Calculations on LiAuSb in F-43m with phonons alone in r²SCAN, at 300 K yield an electron mean free path λ at 300 K (r2SCAN) of 2.8 nm.
With phonons alone in r²SCAN, at 300 K, we obtain for ScNi4As2 in P42/mnm an electron mean free path λ at 300 K (r2SCAN) of 5.4 nm.
Calculations on TlBi in P21/m with phonons alone in r²SCAN, at 300 K yield an electron mean free path λ at 300 K (r2SCAN) of 2.7 nm.
Calculations on Y4SbTe3 in Pm-3m with phonons alone in r²SCAN, at 300 K yield an electron mean free path λ at 300 K (r2SCAN) of 4.5 nm.
With phonons alone in r²SCAN, at 300 K, we obtain for PtIrO2 in R-3m an electron mean free path λ at 300 K (r2SCAN) of 25.2 nm.
With phonons alone in r²SCAN, at 300 K, we obtain for Ti3B4C in R-3m an electron mean free path λ at 300 K (r2SCAN) of 38.7 nm.
Calculations on MgPd4Au3 in I4/mmm with phonons alone in r²SCAN, at 300 K yield an electron mean free path λ at 300 K (r2SCAN) of 32.6 nm.
Calculations on HfTaC2 in R-3m with phonons alone in r²SCAN, at 300 K yield an electron mean free path λ at 300 K (r2SCAN) of 6.4 nm.
Calculations on CaB4 in P4/mbm with phonons alone in r²SCAN, at 300 K yield an electron mean free path λ at 300 K (r2SCAN) of 14.0 nm.
With phonons alone in r²SCAN, at 300 K, we obtain for PtAu4 in I4/m an electron mean free path λ at 300 K (r2SCAN) of 35.6 nm.
Calculations on HoNbB4 in P6/mmm with phonons alone in r²SCAN, at 300 K yield an electron mean free path λ at 300 K (r2SCAN) of 23.6 nm.
Calculations on Hf3RuOs2 in P-3m1 with phonons alone in r²SCAN, at 300 K yield an electron mean free path λ at 300 K (r2SCAN) of 68.6 nm.